DFT results

| Formula | Symmetry | Theory | Result |
|---|---|---|---|
| monoclinic Li3Ce2ZrS6 | C2/m, no. 12 | r²SCAN | NN Li–S separation 2.55 Å; NN Zr–S separation 2.62 Å; NN Ce–S separation 2.84 Å |
| orthorhombic RaCrN2 | Cmce, no. 64 | r²SCAN | NN Cr–N separation 1.79 Å; NN Ra–N separation 2.88 Å |
| monoclinic CaMg3In2 | C2/m, no. 12 | r²SCAN | NN Mg–In separation 2.87 Å; Mg–Mg nearest-neighbor distance 2.88 Å; NN Ca–In separation 3.33 Å |
| tetragonal Sc4HfGa5 | P4/mmm, no. 123 | r²SCAN | NN Hf–Ga separation 2.92 Å; NN Sc–Ga separation 2.93 Å |
| Fe3Ni2Pd3 | Pmmm | r²SCAN | NN Fe–Ni separation 2.57 Å; NN Fe–Pd separation 2.59 Å |
| orthorhombic AuSb2As | Pmm2, no. 25 | r²SCAN | NN Sb–As separation 2.67 Å; NN Au–Sb separation 2.86 Å |
| trigonal K14Ba2O9 | P-3, no. 147 | r²SCAN | NN Ba–O separation 2.53 Å; NN K–O separation 2.65 Å |
| tetragonal Rb2BaPu2O7 | I4/mmm, no. 139 | r2SCAN+U | NN Pu–O separation 1.97 Å; NN Rb–O separation 2.85 Å; NN Ba–O separation 2.94 Å |
| BaPdTe | P-6m2 | r2SCAN+rVV10 | NN Pd–Te separation 2.71 Å; NN Ba–Pd separation 3.52 Å; NN Ba–Te separation 3.52 Å |
| Ti2MnSi2 | Immm | r²SCAN | Si–Si nearest-neighbor distance 2.33 Å; NN Mn–Si separation 2.36 Å; NN Ti–Si separation 2.65 Å |
| Zr3Pd2PtAl3 | P-62m | r²SCAN | NN Pt–Al separation 2.57 Å; NN Pd–Al separation 2.70 Å; NN Zr–Pd separation 2.83 Å |
| triclinic C10H10F2S2 | P-1, no. 2 | r2SCAN+rVV10 | NN C–H separation 1.08 Å; NN C–F separation 1.34 Å; C–C nearest-neighbor distance 1.38 Å; NN C–S separation 1.81 Å |
| tetragonal LaRhCuAl2 | P4/nmm, no. 129 | r²SCAN | NN Rh–Al separation 2.46 Å; NN Cu–Al separation 2.52 Å; NN La–Rh separation 3.27 Å |
| Ca2Pt4Ge3Sb | P-4m2 | r²SCAN | NN Pt–Ge separation 2.44 Å; NN Pt–Sb separation 2.63 Å; NN Ca–Pt separation 3.30 Å |
| monoclinic Pd6SnB2 | C2/m, no. 12 | r²SCAN | NN Pd–B separation 2.10 Å; NN Pd–Sn separation 2.72 Å |
| monoclinic NaYP4O12 | P21/c, no. 14 | r²SCAN | NN P–O separation 1.48 Å; NN Y–O separation 2.30 Å; NN Na–O separation 2.35 Å |
| triclinic C12H11N5O6S | P-1, no. 2 | r2SCAN+rVV10 | NN H–N separation 1.03 Å; NN C–H separation 1.08 Å; NN C–O separation 1.22 Å; NN O–N separation 1.22 Å; NN C–N separation 1.33 Å; C–C nearest-neighbor distance 1.38 Å |
| orthorhombic MgZnGe | Pnma, no. 62 | r²SCAN | NN Zn–Ge separation 2.53 Å; NN Mg–Ge separation 2.72 Å |
| orthorhombic SrInGa3 | Cmcm, no. 63 | r²SCAN | Ga–Ga nearest-neighbor distance 2.46 Å; NN In–Ga separation 2.66 Å; NN Sr–Ga separation 3.36 Å |
| cubic Tb4RhCd | F-43m, no. 216 | r²SCAN | NN Tb–Rh separation 2.81 Å; Cd–Cd nearest-neighbor distance 3.09 Å; NN Tb–Cd separation 3.27 Å |
| triclinic GeVTe3 | P-1, no. 2 | r2SCAN+rVV10 | Ge–Ge nearest-neighbor distance 2.39 Å; NN Ge–Te separation 2.57 Å; NN V–Te separation 2.77 Å |
| SrPdSn | P21/c | r²SCAN | NN Pd–Sn separation 2.61 Å; NN Sr–Pd separation 3.04 Å |
| tetragonal Co2ZnGa | P4/mmm, no. 123 | r²SCAN | NN Co–Ga separation 2.48 Å; NN Co–Zn separation 2.48 Å |
| triclinic C11H13NO4 | P-1, no. 2 | r2SCAN+rVV10 | NN H–N separation 1.02 Å; NN C–H separation 1.08 Å; NN C–O separation 1.22 Å; NN C–N separation 1.36 Å; C–C nearest-neighbor distance 1.38 Å |
| HeZn6O6 | Pm-3 | r²SCAN | NN Zn–O separation 1.97 Å; NN He–O separation 3.12 Å |
| cubic Rh3S4 | Fd-3m, no. 227 | r²SCAN | NN Rh–S separation 2.27 Å |
| monoclinic Ba2CaOs3O12 | C2, no. 5 | r²SCAN | NN Os–O separation 1.73 Å; NN Ca–O separation 2.44 Å; NN Ba–O separation 2.51 Å |
| orthorhombic RuRh5 | Cmmm, no. 65 | r²SCAN | NN Ru–Rh separation 2.65 Å; Rh–Rh nearest-neighbor distance 2.66 Å |
| monoclinic Cr2Ge2O7 | C2/m, no. 12 | r2SCAN+U | NN Ge–O separation 1.69 Å; NN Cr–O separation 2.00 Å |
| Ba2RhPt3Ga4 | P-4m2 | r²SCAN | NN Pt–Ga separation 2.54 Å; NN Rh–Ga separation 2.54 Å; NN Ba–Ga separation 3.40 Å |
| tetragonal BaAu2Si2 | P4/nmm, no. 129 | r²SCAN | NN Au–Si separation 2.58 Å; NN Ba–Si separation 3.44 Å |
| K2WBr4F2 | C2/m | r2SCAN+U+rVV10 | NN W–F separation 1.94 Å; NN W–Br separation 2.57 Å; NN K–F separation 2.76 Å |